When Cl substituting for Co at the Σ3 (112)[1-10] symmetric tilt grain boundary in fluorite CoSi2 (areal solute density 0.96 atoms/nm²) is calculated with RPBE (remark: not checked against measurements), the most-stable-site segregation energy, bulk CoSi$_2$ same-site reference, negative when bound is -0.56 eV. When the reaction PH3 → PH2* + H* (with the H going to the surface's O) on amorphous HfO2 with 6.7 OH per nm² (1.19 nm² cell, gas at 10 Pa) is calculated with transition-state theory on rev-vdW-DF2//r2SCAN+rVV10 (remark: this method missed its lab check on sticking probabilities; one patch of a glass that a learned potential made; other bonds change too; the product can fall back, so it assumes a further step that takes 1 s), the log10 of the net turnover frequency in s⁻¹ at 150 °C, neglecting competing reactions is -14.9, the log10 of the net turnover frequency in s⁻¹ at 250 °C, neglecting competing reactions is -14.3, the log10 of the net turnover frequency in s⁻¹ at 350 °C, neglecting competing reactions is -13.9 and the log10 of the net turnover frequency in s⁻¹ at 450 °C, neglecting competing reactions is -13.6. We ran LAK on r2SCAN geometries on a Zn atom (bonded to 4 O; 3.15 Å from the defect) at an O vacancy (charge +2; the missing O was bonded to 2 In and 2 Zn; nearest metals In at 2.4 Å, Zn at 2.4 Å, In at 2.4 Å, Zn at 2.5 Å and Zn at 3.2 Å) in InGaZnO$_4$ quenched into the amorphous state at 270 K ps⁻¹ (remark: such values missed their lab check; a learned potential made the glass) and found that its ⁶⁷Zn quadrupole coupling constant (C_Q) is 14.0 MHz. When a melt-quenched TaN film of about 10 Å thickness between two fcc Ir(111) crystals (lowest-E of 3 small samples, bottom → top, close-packed rows ∥, leads aligned) is calculated with r2SCAN meta-GGA (remark: a learned potential made the glass; the film is partly ordered), the Bader charge transfer per unit area, bottom Ir (positive when this Ir donates electrons) is -6.6 e/nm², the TaN net Bader charge per unit interface area is 13.5 e/nm² and the areal Bader charge density of the top Ir is -6.9 e/nm². When cleavage along a (111) plane decorated with H interstitials in Cu [Fm$\bar{3}$m] (H areal density 36.17 nm⁻², i.e. 2 per 2D primitive cell, uncharged cell, interlayer spacing 2.06 Å at the cut) is calculated with PBEsol on rescaled r2SCAN geometries (remark: not checked against measurements; the guests by themselves already part the crystal), the energy per unit cross-sectional area to cleave into two relaxed surfaces is 0.068 J m-2. We ran harmonic transition-state theory on optB88-vdW//rev-vdW-DF2 on the surface reaction CHNH$_2$_ads → NH$_2$_ads + CH_ads over Ru(10$\bar{1}$1) (remark: the same calculation in rev-vdW-DF2 missed its lab check on barriers) and found that its log10 of the forward rate constant in s⁻¹ at 200 °C is 4.5, its log10 of the forward rate constant in s⁻¹ at 300 °C is 6.0, its log10 of the forward rate constant in s⁻¹ at 400 °C is 7.1 and its log10 of the reverse reaction rate per site in s⁻¹ at unit coverages and 300 °C is -5.7. We ran r2SCAN ΔSCF on r2SCAN+rVV10 geometries on an N atom (in a molecule with no bond to the surface; bonded to C and N; accepting an H bond from O) of intact adsorbed 1,2,4-triazole on low-cristobalite SiO$_2$ (101) facet terminated by single silanols at 4.9/nm² (0.61 nm⁻² coverage) (remark: not checked against measurements) and found that its core-level N 1s binding-energy shift (relative to N bonded to C and N in gaseous triazole) is 0.36 eV, its initial-state part of the N 1s shift (relative to N bonded to C and N in gaseous triazole) is 1.25 eV and its final-state (screening) part of the N 1s shift (relative to N bonded to C and N in gaseous triazole) is -0.89 eV. When a vacuum-separated ZrO$_2$ (001) slab containing 2 cation planes and constructed from the tetragonal structure (space group P42/nmc) (2 O removed from each face of the 26 Å² slab cell with 2 F added for each one, indexed using cell edges of 3.6, 3.6 and 5.2 Å) is calculated with one-shot HSE06 on r2SCAN+rVV10 orbitals and geometries (remark: not checked against measurements; the film left that phase as it relaxed, and what it became depends on the search; the k-mesh can miss a band edge), the ionization energy averaged over both surfaces is 8.90 eV, the mean of the top- and bottom-surface EAs is 2.87 eV and the calculated energy band gap (counting any surface states) is 6.03 eV. We ran HSE06 hybrid DFT on boron incorporated on the gallium sublattice neighboring the gallium vacancy in wurtzite GaN (charge -1, spin 1, about C1 symmetry, nucleus: Ga with 4 N at 1.92 to 1.96 Å, 5.26 Å from the atom with the most spin) and found that its ⁶⁹Ga nuclear quadrupole coupling eQV_zz/h is 12.4 MHz, its η$_Q$ is 0.20, its local spin population from Voronoi analysis is -0.005 electrons, its s-orbital spin population in the atom's PAW sphere is -0.006 electrons, its atomic p spin population ρ$_p$ (PAW sphere) is -0.011 electrons and its integrated d spin density inside the atomic PAW sphere is 0.009 electrons. We ran PBEsol + Landauer transport on the Σ33 (225)[1-10] symmetric tilt grain boundary in CsCl-type IrAl (remark: the same calculation in r2SCAN missed its lab check on pure metals' clean boundaries; may not be converged) and found that its resistance–area product (RA) is 8.66 fΩ m², its 1 − T̄ (T̄ = mean electron transmission probability) is 74.0 % and its ballistic Landauer conductance per unit area is 0.08547 ×10¹⁵ S/m². When the reaction N-H* + Hf(MeCp)2Me2 → N-Hf(MeCp)2Me* + CH4 (with that N pulled off the surface in the product's settled form, so that the unit has no bond to the surface; Hf(MeCp)2Me2 = dimethylbis(methylcyclopentadienyl)hafnium) on (3 NH$_2$ + 1 NH$_3$) per 4 top Al atoms on AlN(0001) (cell footprint 1.00 nm²) is calculated with r2SCAN+rVV10 (remark: not checked against measurements; a product has no bond to the surface, and might desorb; the polar slab has an unscreened field), the ΔE$_r$ for forming the adsorbed products from the non-interacting reactants is -0.14 eV, the reaction energy from the separated reactants to the separated products is 0.10 eV, the E(separated products) − E(separated reactants), with the surface annealed is -0.02 eV and the ΔE$_{des}$ (gaseous product) is 0.24 eV. When the recoil ejection of W from the surface of W(110) without adsorbates (single trajectory, 11.18 eV recoil of the topmost W atom along the outward surface normal, 10 W–W bonds to the substrate, cell area 0.85 nm², T = 0 K) is calculated with r2SCAN molecular dynamics, the force on W at 159.03 fs (positive back toward the surface) is 1.24 eV/Å, the force on W at 207.03 fs (positive back toward the surface) is 0.56 eV/Å and the force on W at 261.03 fs (positive back toward the surface) is 0.24 eV/Å. When an O atom (bonded to 1 Al at 1.84 Å and 2 Ga at 1.84 to 1.94 Å; 0.5 Å into the amorphous Al2O3 from the interface) in a stack of non-crystalline Al$_2$O$_3$ layer over a non-crystalline InGa$_3$Zn$_2$O$_8$ underlayer is calculated with PBEsol ΔSCF on HSE06 geometries (remark: atoms' shifts narrowly missed their lab check; one small model of the interface; includes this model's interface dipole), the O 1s binding energy shift relative to the average inside the amorphous InGa$_3$Zn$_2$O$_8$ is 0.22 eV, the initial-state contribution to the O 1s core-level shift relative to the mean line inside the amorphous InGa$_3$Zn$_2$O$_8$ is -0.27 eV and the screening contribution to the O 1s binding energy shift relative to the average in the amorphous InGa$_3$Zn$_2$O$_8$ interior is 0.49 eV. When SiHMe3 adsorbed on bare α-Al2O3(0001) (coverage 0.73 per nm², reacted: split into SiC2H7 (on Al and O) and CH3 (on Al), 1 Si-C bond opened) is calculated with RPBE-D3//r2SCAN+rVV10 (remark: not checked against measurements; other products may be lower), the reactive adsorption energy E$_{ads}$ vs. gas-phase adsorbate (more negative = stronger binding) is -1.17 eV. We ran PBE0-D3(BJ)//ωB97X-D3(BJ) on the gas-phase ion-pair formation e⁻ + Si(iBu)Cl2 → Si(iBu)Cl⁺ + Cl⁻ + e⁻ (remark: not checked against measurements) and found that its reaction threshold energy from thermochemistry at 0 K is 7.90 eV. When CaPd$_5$ [P6/mmm] is calculated with RPBE (remark: not checked against measurements), the areal ballistic conductance for transport normal to the (0001) plane is 0.865 ×10¹⁵ S/m², the areal ballistic conductance for transport normal to the (10$\bar{1}$0) plane is 0.593 ×10¹⁵ S/m², the areal ballistic conductance for transport normal to the (11$\bar{2}$0) plane is 0.608 ×10¹⁵ S/m², the areal ballistic conductance for transport normal to the (10$\bar{1}$1) plane is 0.834 ×10¹⁵ S/m² and the direction-averaged specific Sharvin conductance is 0.753 ×10¹⁵ S/m².